Computed values

Crystal & Space group & Method & Result \\
\hline
Ag$_2$In$_4$Sn & Cm & DFT-r2SCAN & Sn 5s electron count per atom (filled states) 1.5; Sn 5s-band center vs. E$_F$ (occupied states) -7.01 eV; Sn 5p electron count per atom (filled states) 2.5; Sn 5p-band center vs. E$_F$ (occupied states) -3.05 eV \\
Ca$_2$Pd$_2$Cu$_4$P$_5$ & I4/mmm & DFT-r2SCAN & optical dielectric constant (real part, 633 nm) 7.0; imaginary dielectric function ε$_2$(633 nm) 9.1 \\
Ba$_2$Pt$_4$GaGe$_3$ & P$\bar{4}$m2 & DFT-r2SCAN & interband ε$_2$ at 3 eV 7.2; interband ε$_2$ at 5 eV 6.4 \\
CeInTe$_2$ & R$\bar{3}$m & r2SCAN+rVV10 & conduction-band effective mass 13.00 m_e \\